Computed values

monoclinic HfO2(001)/amorphous SiO2 stack, O atom (bonded to 4 Hf at 1.95 to 2.36 Å; 3.0 Å from the defect's centre; 2.7 Å into the monoclinic HfO2 from the interface) at an O vacancy (charge +2; 3.5 Å into the monoclinic HfO2 from the interface) in a stack
functional: PBEsol ΔSCF on HSE06 geometries
remark: atoms' shifts narrowly missed their lab check; one small model of the interface; atoms move off their sites; the defect has rebonded away from its first site
E_B(O 1s, with defect) − E_B(O 1s, same atom without defect): 1.22 eV
initial-state component of the O 1s CLS vs. the same atom in the defect-free cell: 1.23 eV
final-state (screening) contribution to the O 1s binding energy shift relative to the same atom in the defect-free structure: -0.01 eV

IrSi in Pnma, interstitial Cr
functional: optB86b-vdW on r2SCAN geometries
remark: not checked against measurements
solution energy of Cr relative to bulk Cr: 1.73 eV

gas-phase reaction BBr2OCH3 + CH3OH → BBr(OCH3)2 + HBr
functional: ωB97X-D3(BJ)
reaction entropy ΔS_r (298 K, 1 bar): -22.7 J/(mol K)
zero-point energy correction to the reaction enthalpy: -7.1 kJ/mol

rocksalt lead(II) selenide, Ag interstitial defect (Ag_i), best-case growth conditions for incorporation, μ_Ag = 0 eV with the elemental standard state as zero
functional: r2SCAN+rVV10 with HSE06 band edges + a hydrogenic model with r2SCAN's band mass
remark: a lower state may be missing; not checked against measurements
defect formation energy of the 0 charge state for E_F at the valence band edge: 1.44 eV

bare (-111) surface of monoclinic HfO2, C atom (in C3H9OSi; bonded to 3 H and Si; C-Si 1.88 Å) of reacted SiMe3(OH) (split into C3H9OSi (on Hf) and H (on O)), adsorption density 0.76 nm⁻²
functional: PBEsol ΔSCF on r2SCAN+rVV10 geometries
remark: its lab check passed, but had no case like this; other products may be lower
C 1s core-level binding energy (CLBE, from the surface's pre-adsorption vacuum level, aligned to one measured peak): 289.04 eV

HfO2 (polar orthorhombic Pca2₁) doped with Mg on 6.25% of the cation sublattice and charge-balanced by vacancies on 3.12% of O sites, coherent with the (111) plane of the polar phase at +2% biaxial strain, in its own most stable orientation, one SQS supercell (Hf30Mg2O62)
functional: r2SCAN+rVV10
remark: not checked against measurements
min(a_pc, b_pc, c_pc): 5.066 Å
b_pc (a_pc ≤ b_pc ≤ c_pc): 5.109 Å
longest pseudocubic lattice constant: 5.204 Å

wurtzite AlN in P63mc, Li on Al's site next to Li on Al's site, in its lowest form at each charge
functional: HSE06 hybrid DFT
remark: the spin is unsure; the pair may not be bound; its two charges lie on unlike sites or axes; not checked against measurements
(2-/-) defect level above the top of the valence band: 1.71 eV
dε(-1/-2)/dP, referenced to the VBM: -8 meV/GPa
pressure coefficient of the (-1/-2) transition level relative to the conduction band, as depth below the CBM: 51 meV/GPa

the reactant complex of the gas-phase ligand exchange Pt(CH2CHCH2)2 + Ga(CH3)3 → Pt(CH2CHCH2)(CH3) + Ga(CH2CHCH2)(CH3)2, singlet
functional: ωB97M-V//ωB97X-D3(BJ)
remark: not checked against measurements
enthalpy relative to the separated reactants at 298 K: -38.1 kJ/mol

ZrO2:Ge,Ti (6.25 and 6.25 cat%, respectively) in the monoclinic P21/c phase, zero stress, one Zr28Ge2Ti2O64 special quasirandom structure (SQS)
functional: DFT (PBEsol)
⟨ε^S⟩, static relative permittivity: 22.9
smallest principal component of the clamped static dielectric tensor: 18.5
intermediate principal static κ at fixed strain: 23.5
largest principal low-frequency dielectric constant, clamped (fixed strain): 26.9

amorphous phase of In-Ga-Zn-O with 2:1:1 cation stoichiometry, O atom (bonded to 1 In, 1 Ga and 2 Zn at 1.88 to 2.23 Å), pristine, quenched model 8
functional: r2SCAN meta-GGA
remark: such values missed their lab check; a learned potential made the glass
¹⁷O quadrupolar coupling constant C_Q: 4.00 MHz
asymmetry η_Q of the quadrupole coupling tensor: 0.59

low-cristobalite SiO2(101) (single-silanol coverage: 4.9 nm⁻²), band of the Hf-O stretch of OH bonded to Hf (one mode per cell) at the reacting site before the step Hf-O-H* + Ti(OMe)4 → Hf-O-Ti(OMe)3* + MeOH (earlier: HfCl4 binds at O-H and loses Cl as HCl, then H2O replaces the grafted group's Cl with OH, releasing HCl (three times)), computational cell 1.6 nm² in area
functional: rev-vdW-DF2
average interatomic distance in the bonds that stretch: 1.925 Å

hydroxylated monoclinic ZrO2(-111) surface (4.5 bridging OH/nm²), surface Zr atom (bonded to 8 O; 1.9 Å below the adsorbate-free surface's top heavy atom) beside intact adsorbed Si(OEt)4, adsorption density 0.75 nm⁻²
functional: HSE06 ΔSCF on r2SCAN+rVV10 geometries
remark: its lab check passed, but had no case like this; a bond of the surface opens; less sure for a transition metal in a compound
zirconium 3d5/2 core-electron binding energy shift (ΔCEBE) from the same level in the substrate: 0.21 eV

hexagonal lanthana in P-3m1, Si-Y pair (Si_La–Y_La), charge 0, spin 1/2, about Cs symmetry, nucleus: La with 7 O at 2.35 to 2.76 Å, 3.98 Å from the atom with the most spin, mean of 2 alike
functional: PBEsol on HSE06 geometries
remark: this charge is never the stable one; the isotropic part lacks core polarization
¹³⁹La isotropic hyperfine coupling constant: 26.9 MHz
anisotropic ¹³⁹La hyperfine coupling constant b (A∥ = a + 2b): -0.45 MHz

amorphous InGaO_x (In/Ga = 1/2), O atom (bonded to 2 In and 1 Ga; 2.81 Å from the defect) at an O vacancy holding one H (charge +1; as H on metal; the missing O was bonded to 1 In and 3 Ga; nearest metals Ga at 1.9 Å, Ga at 1.9 Å, Ga at 2.4 Å, In at 2.7 Å and Ga at 3.2 Å)
functional: LAK on r2SCAN geometries
remark: such values missed their lab check; a learned potential made the glass
¹⁷O quadrupolar coupling constant C_Q: 4.78 MHz

bare tetragonal W2N(001), of the β-Mo2N type, ordered monolayer of the carboxylic acid C5H10O2 (R-COOH → RCOO* + ½ H2, R = butyl), 3.64 molecules per nm², 2 per cell
functional: r2SCAN+rVV10 on rev-vdW-DF2 geometries
remark: not checked against measurements
work function of the surface without the monolayer: 3.92 eV

YF3(010) with one added YF3 unit, reaction Y(acac)2* + F* + Hacac(g) → Y(acac)3* + HF(g) at the added Y atom (originally bonded to 6 F), 1.66 nm² cell
functional: RPBE//r2SCAN+rVV10
remark: not checked against measurements
reaction energy for uptake of the ligand: 1.05 eV

Si2N2O (disilicon dinitride oxide), recoil event initiated on the silicon sublattice, in sinoite (c < b < a), an atom bonded to 3 N and 1 O in a 200-atom cell at 0 K, recoiling along [-1 0.3 -0.33], 23° off-bond, 0.6 Å from the O atom 1.5 Å ahead
functional: r2SCAN molecular dynamics
maximum kinetic energy of any atom other than the PKA at a recoil energy of 11.9 eV: 4.3 eV
maximum kinetic energy of any atom other than the PKA at a recoil energy of 17.2 eV: 6.6 eV
maximum kinetic energy of any atom other than the PKA at a recoil energy of 20.6 eV: 7.9 eV
maximum kinetic energy of any atom other than the PKA at a recoil energy of 24.8 eV: 9.8 eV
maximum kinetic energy of any atom other than the PKA at a recoil energy of 29.7 eV: 11.8 eV
maximum kinetic energy of any atom other than the PKA at a recoil energy of 32.6 eV: 13.1 eV

bare, unpassivated (001) surface of the C54 polymorph of TiSi2, surface Ti atom (bonded to 8 Si, and to F of the adsorbate; level with the adsorbate-free surface's top heavy atom) beside intact adsorbed octafluorocyclobutane, adsorption density 0.64 nm⁻²
functional: RPBE ΔSCF on r2SCAN+rVV10 geometries
remark: its lab check passed, but had no case like this; the thin slab distorts; the surface is metastable, as it has a lower form; at best metastable, as a reacted form is lower
titanium 2p3/2 core-electron binding energy shift (ΔCEBE) from the same level in the substrate: 0.45 eV

amorphous phase of In-Ga-Zn-O with 3:1:1 cation stoichiometry, O atom (bonded to 3 In and 1 Ga at 2.05 to 2.28 Å), pristine, quenched model 7
functional: r2SCAN meta-GGA
remark: such values missed their lab check; a learned potential made the glass
¹⁷O quadrupolar coupling constant C_Q: -1.99 MHz
asymmetry η_Q of the quadrupole coupling tensor: 0.69

aqueous scission of the gallium–oxygen bond in Ga(OH)F(H2O)-OGa(OH)2(H2O) (a molecular model for Ga2O3) by HF in the presence of H3O⁺, route starting with metal binding of the new group, in 1 M pre-associated etchant with 3 extra explicit solvent waters
functional: ωB97M-V/SMD//B3LYP-D4
remark: this method missed its lab check; the metal has fewer neighbors than in many solids, so may react far more easily than its film; the metal may hold too few waters; ωB97M-V's barriers on metals are below measured ones; forms with a further bridge, which can be much lower, were left out
Gibbs free energy barrier at 25 °C (largest rise from the reactants or any preceding minimum): 37.3 kJ/mol
log10 of the Eyring rate constant per bond (s⁻¹) at 25 °C and 1 M preassociated etchant: 6.3

CH2CNH adsorbed on Al/Ru-terminated RuAl(110)
functional: detailed balance with unit sticking on RPBE//rev-vdW-DF2
remark: the same calculation in rev-vdW-DF2 missed its lab check on binding energies
log10 of the thermal desorption rate constant k_des in s⁻¹ at 200 °C: 2.3
log10 of the thermal desorption rate constant k_des in s⁻¹ at 300 °C: 5.1
log10 of the thermal desorption rate constant k_des in s⁻¹ at 400 °C: 7.0

clean β-Ga2O3(010), reaction GaCl3(NMe3)* + NMe3(g) → GaCl3(NMe3)2* at a top Ga atom (originally bonded to 3 O), periodic surface cell, 1.37 nm² in area
functional: rev-vdW-DF2//r2SCAN+rVV10
remark: not checked against measurements; a state may be metastable; the surface is metastable, as it has a lower form
reaction energy for uptake of the ligand: -0.16 eV

SiHOC(CH3)(CHC(CH3)(O))* → SiH* + acac* on Ir(100), acac: acetylacetonate
functional: optB88-vdW//rev-vdW-DF2
remark: the same calculation in rev-vdW-DF2 missed its lab check
activation energy from the adsorbed reactant: 0.31 eV

wurtzite GaN in P63mc, Ge on Ga's site next to interstitial N, in its lowest form at each charge
functional: HSE06 hybrid DFT
remark: the pair may not be bound; not checked against measurements
change in defect formation energy at -1.5% volumetric strain under hydrostatic deformation, charge state +2, Fermi level at the VBM: 243 meV
change in defect formation energy at +1.5% volumetric strain under hydrostatic deformation, charge state +2, Fermi level at the VBM: -236 meV
change in defect formation energy at -2% biaxial strain in the (001) plane for charge state +2, with the Fermi level at the VBM: 587 meV
change in defect formation energy at +2% biaxial strain in the (001) plane for charge state +2, with the Fermi level at the VBM: -297 meV
E_form(ε = -1%) − E_form(ε = 0), uniaxial σ ∥ [100], q = +2, E_F = E_V, lowest-energy orientation: 135 meV
E_form(ε = +1%) − E_form(ε = 0), uniaxial σ ∥ [100], q = +2, E_F = E_V, lowest-energy orientation: -45 meV